Computed values

| compound | system | theory | remark | E$_{2OH}$ − E$_{molecule}$ [eV] |
|---|---|---|---|---|
| one added water molecule (whole or as two hydroxyls) in amorphous InGaZnO4 of low density (5.24 g/cm³) | at a site beside a void where it rests at charge 0 as two hydroxyls, with O bonded to Zn at 2.04 Å, In at 2.15 Å, In at 2.61 Å, and O bonded to Zn at 1.90 Å, Zn at 2.00 Å | HSE06 | a learned potential made the glass; not checked against measurements, and a related check on crystals missed; one site in one model | -0.51 |